Simulation summary

zinc-blende InP (space group F-43m), complex of H at an interstitial site and the In vacancy (H_i–V_In), charge -2, atom: P with 1 H at 1.42 Å and 3 In at 2.56 Å, 1.4 Å from the defect / r²SCAN / P Bader charge q (ground state) -0.09 e / Bader charge difference Δq of P (defective minus pristine crystal) 0.73 e
zinc-blende GaP (space group F-43m), interstitial Ga, charge +1, atom: P with 5 Ga at 2.37 to 2.75 Å, 2.8 Å from the defect / r²SCAN / P Bader charge q (ground state) -0.81 e / Bader charge difference Δq of P (defective minus pristine crystal) -0.01 e
SiC (space group P63mc), P_C at the (4,4) quadruple Shockley stacking fault (4SSF) on (0001), 4H polytype, Zhdanov numbers counted towards the Si face, charge +1 / r²SCAN (VASP) / QTAIM charge of P in the site adjacent to the fault plane -2.0 e / closest phosphorus–silicon contact at the position nearest the plane of the fault 2.140 Å / P off-site displacement (site nearest the fault plane) 0.00 Å / Bader charge of P far from the fault -2.1 e / shortest P–Si bond length far from the fault 2.143 Å / off-center displacement of P far from the fault 0.03 Å
AlNi (space group Pm-3m), migration of the P interstitial, at the highest saddle for diffusion in three dimensions, P next to 6 Ni and 3 Al, host Al displaced off the lattice sites / r²SCAN / P Bader charge -1.48 e / Bader atomic volume of phosphorus 16.3 Å3